Simulation summary

We ran DFT-r2SCAN on Ga_Mn in CsLiMnTe2 (space group I-4m2) (1 in 5) (remark: not the ground state) and found that its lattice parameter a is 4.608 angstrom, its lattice constant c is 15.63 angstrom, its mean dopant–neighbour distance over the 4 closest atoms is 2.828 angstrom and its ΔV_atom/V_atom is 0.267 %.

We ran DFT-r2SCAN on Fe2CoPd3 (110) (space group P4/mmm) (11.2 Å film) and found that its surface energy γ is 1.89 J m-2.

We ran WC on V_Ca^{×} in CaYNi2As2 (space group P-3m1) (24-atom cell, from the pure elements) (remark: doubtful: it includes the strain energy of another functional's geometry) and found that its ΔEf is 4.09 eV.

We ran rSCAN on CsRbCdSnTe4 (space group I222) (remark: doubtful: it includes the strain energy of another functional's geometry) and found that its ΔE_mix vs. I-42m Rb2CdSnTe4 and I-42m Cs2CdSnTe4 is 3.316 meV per atom.

When Zn_Fe in Fe2PtNi (space group I4/mmm) (1 in 16) is calculated with DFT-HSE06 (remark: doubtful: it includes the strain energy of another functional's geometry), the substitution energy is -0.53 eV.

We ran BEEF-vdW on a neutral Si interstitial in U4Re7Si6 (space group Im-3m) (34-atom cell) and found that its N(E) within ~0.4 eV of EF is 0.964 states/eV per atom.

When Mg2Cd3STe4 (11-20) (space group R3m) (8.9 Å film) is calculated with rSCAN, the valence band maximum below the vacuum level is 5.79 eV.

When Y2ScGe2 (100) (space group P4/mbm) (7.3 Å film) is calculated with DFT-r2SCAN, the N(E) within ~0.2 eV of EF is 1.180 states/eV per atom.

When PdAl3 (100) (space group Pnma) (10.1 Å film) is calculated with r2SCAN+D3(BJ) (remark: doubtful: the cells may differ in a second way, such as a distortion that only some of them made, so their differences needn't come from the stated change), the surface energy γ is 1.68 J m-2.

When TlMnSbI6 (space group P312) is calculated with DFT-PBEsol, the Debye temperature from elastic constants is 102.6 K.

We ran BEEF-vdW on the (10-11) surface of Ta6Ru7 (space group R-3m) (13.1 Å film) (remark: doubtful: it includes the strain energy of another functional's geometry) and found that its surface energy γ is 2.60 J m-2.

We ran DFT-r2SCAN on Ge3Si2C (100) (space group I-4m2) (7.4 Å film, hydrogen-capped) and found that its valence band maximum below the vacuum level is 4.14 eV.